Computed values

We ran DFT-PBEsol on a neutral Mg interstitial in MgZnO2 (space group P3m1) (36-atom cell) and found that its largest atomic shift in the host crystal is 0.730 Å.

When the point defect V_Hf[0] (next to 2 C and 4 N) in Hf5CN4 (space group I4/m) (supercell size: 30 atoms, reference: pure elements) is calculated with PW91 (remark: doubtful: it includes the strain energy of another functional's geometry), the energy of formation is 3.13 eV.